- GeSSe (space group Cc): DFT-PBEsol calculated density 4.045 g/cm^3, average nearest-neighbour interatomic distance 2.285 Å [measured: GeSSe (α): density 4 g/cm³]
- NbSi7C8 (space group R3m): DFT-PBE calculated density 3.648 g/cm^3, average nearest-neighbour interatomic distance 1.911 Å, length of lattice vector a 3.122 Å, unit-cell parameter c 62.38 Å, average of the 4 shortest interatomic distances from the Nb site 2.076 Å